First-principles data

1. InCuGeS3 (Ama2): optB88-vdW computed electronic band gap 0.73 eV